When ordered Sb2S0.5Se0.5Te2 (Pm, #6) is calculated with PBE+D3(BJ) (remark: doubtful), the hole mass (harmonic mean over directions) is 0.187 m_e.

We ran PW91 on the (10-10) surface of wurtzite indium antimonide (12.0 Å slab) and found that its electron affinity is 3.78 eV. Experimentally, InSb (zincblende, F-43m) has an electron affinity of 4.59 eV (298 K).